Calculated properties

With RPBE//r²SCAN+rVV10, we obtain for the surface of amorphous InGaZnO4, initially clean, with HBr adsorbed at an areal density of 12.0 nm⁻² (1.16 nm² cell) (remark: a rebuilt layer, which a real surface needn't reach; one patch of a glass that a learned potential made) a shift of the vacuum level from the unmodified surface, relative to the potential deep in the slab of 1.26 eV.
With HSE06//r²SCAN+rVV10, we obtain for hydroxylated α-Al2O3(0001), with 15.3 bridging OH per nm², after adsorbing 1.5 HCl per nm² (1.37 nm² cell) a shift of the vacuum level from the unmodified surface, relative to the potential deep in the slab of 1.98 eV.
Calculations on the surface of amorphous HfO2, initially clean, with HF adsorbed at an areal density of 10.0 nm⁻² (1.20 nm² cell) with r²SCAN+rVV10 (remark: a rebuilt layer, which a real surface needn't reach; one patch of a glass that a learned potential made) yield a shift of the vacuum level from the unmodified surface, relative to the potential deep in the slab of 0.07 eV.
Calculations on initially clean Si(100)-p(2×2) with buckled dimers after adsorption of 6.8 Br atoms per nm² (1.18 nm² cell) with RPBE//r²SCAN+rVV10 (remark: r2SCAN+rVV10 missed its lab check on level shifts) yield a shift of the vacuum level from the unmodified surface, relative to the potential deep in the slab of 0.40 eV.
With RPBE//r²SCAN+rVV10, we obtain for OH-terminated a-SiO2 with 1.4 HF/nm² adsorbed (rearranged structure) (1.45 nm² cell) (remark: a rebuilt layer, which a real surface needn't reach; one patch of a glass that a learned potential made) a shift of the vacuum level from the unmodified surface, relative to the potential deep in the slab of 0.23 eV.
Calculations on a reconstruction of the clean β-phase Si3N4 (0001) face, with 1.3 N removed per nm² and 3 F put in place of each (1.50 nm² cell) with rev-vdW-DF2//r²SCAN+rVV10 (remark: a rebuilt layer, which a real surface needn't reach) yield a shift of the vacuum level from the unmodified surface, relative to the potential deep in the slab of 0.49 eV.
Calculations on initially clean rutile SnO2(110) with 4.7 O atoms per nm² each replaced by 2 Cl atoms (1.29 nm² cell) with HSE06//r²SCAN+rVV10 (remark: sensitive to the slab's thickness) yield a shift of the vacuum level from the unmodified surface, relative to the potential deep in the slab of 0.32 eV.
With RPBE//r²SCAN+rVV10, we obtain for initially clean bixbyite In2O3(111) with 10.1 adsorbed H atoms per nm² (1.78 nm² cell) (remark: a rebuilt layer, which a real surface needn't reach; electrons probably enter the slab's conduction band, so it's sensitive to the cell and method) a shift of the vacuum level from the unmodified surface, relative to the potential deep in the slab of -1.13 eV.
With rev-vdW-DF2//r²SCAN+rVV10, we obtain for a rearranged form of fluorinated wurtzite ZnO(10-10), with F, after adsorbing 1.5 HF per nm² (1.34 nm² cell) (remark: a rebuilt layer, which a real surface needn't reach) a shift of the vacuum level from the unmodified surface, relative to the potential deep in the slab of -0.27 eV.
Calculations on hydroxylated bixbyite Y2O3(111), with 3.1 bridging OH per nm², after adsorbing 2.1 HF per nm² (1.94 nm² cell) with RPBE//r²SCAN+rVV10 yield a shift of the vacuum level from the unmodified surface, relative to the potential deep in the slab of -0.54 eV.
With r²SCAN+rVV10, we obtain for initially clean Ge(100)-p(2×2) with buckled dimers after adsorption of 3.1 H atoms per nm² (1.28 nm² cell) (remark: this method missed its lab check on level shifts) a shift of the vacuum level from the unmodified surface, relative to the potential deep in the slab of -0.06 eV.
Calculations on initially bare Si0.5Ge0.5(100), with buckled dimers (p(2×2)), after adsorbing 3.3 F per nm² (1.23 nm² cell) with HSE06//r²SCAN+rVV10 (remark: one random arrangement of the alloy; r2SCAN+rVV10 missed its lab check on level shifts) yield a shift of the vacuum level from the unmodified surface, relative to the potential deep in the slab of 0.76 eV.
Calculations on the initially bare InP(110) surface at HF coverage of 4.1 nm⁻² (1.47 nm² cell) with HSE06//r²SCAN+rVV10 (remark: a rebuilt layer, which a real surface needn't reach; r2SCAN+rVV10 missed its lab check on level shifts) yield a shift of the vacuum level from the unmodified surface, relative to the potential deep in the slab of 0.18 eV.
With RPBE//r²SCAN+rVV10, we obtain for originally unterminated anatase TiO2(101) in which 5.2 oxygen atoms per nm² have each been exchanged for 2 bromine (1.16 nm² cell) (remark: a rebuilt layer, which a real surface needn't reach) a shift of the vacuum level from the unmodified surface, relative to the potential deep in the slab of 1.09 eV.
With RPBE//r²SCAN+rVV10, we obtain for F-substituted monolayer MoS2 with 8.6 S atoms per nm² replaced (1.40 nm² cell) (remark: a rebuilt layer, which a real surface needn't reach) a shift of the vacuum level from the unmodified surface, relative to the potential deep in the slab of -0.23 eV.
Calculations on rearranged fluorinated m-ZrO2(-111) with surface F, after 0.8 O/nm² are each replaced by 2 F (1.33 nm² cell) with HSE06//r²SCAN+rVV10 (remark: a rebuilt layer, which a real surface needn't reach) yield a shift of the vacuum level from the unmodified surface, relative to the potential deep in the slab of 0.09 eV.
With HSE06//r²SCAN+rVV10, we obtain for the reconstructed hydroxylated (0001) surface of hexagonal La2O3 with 0.8 of its OH groups per nm² replaced by bromine (1.20 nm² cell) a shift of the vacuum level from the unmodified surface, relative to the potential deep in the slab of 0.39 eV.
Calculations on GaN(10-10), bare before modification, with each of 4.1 N per nm² replaced by 3 Cl (0.99 nm² cell) with RPBE//r²SCAN+rVV10 (remark: a rebuilt layer, which a real surface needn't reach) yield a shift of the vacuum level from the unmodified surface, relative to the potential deep in the slab of 1.59 eV.